Calculated properties

Crystal & System & Functional & Remark & Common logarithm of the uptake rate on H-terminated SiGe normalized to that on SiO2 (lower limit, 150 °C) & Common logarithm of the uptake rate on H-terminated SiGe normalized to that on SiO2 (lower limit, 250 °C) & High end of the range of log10 uptake rate ratios for H-capped SiGe over SiO2 at 150 °C & High end of the range of log10 uptake rate ratios for H-capped SiGe over SiO2 at 250 °C \\
\hline
Si0.5Ge0.5(100)-(2×1), with one H on each dimer atom versus amorphous SiO2 with 4.1 OH per nm² & initial uptake of HfCl4 after the inhibitor (dimethylamino)trimethylsilane (100 Pa; a layer with a one-molecule gap in each cell wherever it stays), precursor at 10 Pa & transition-state theory on r²SCAN+rVV10 (no better than guessing on published processes) & this method missed its lab check on sticking probabilities; first steps on ideal surfaces, not a film's selectivity; one patch of a glass that a learned potential made; the limits are for a further step that takes 1 s or no time; the slab has a lower form; this approach missed its lab check on selectivity; uptake on SiO2 may be too high & -14.1 & -11.2 & -11.4 & -9.3 \\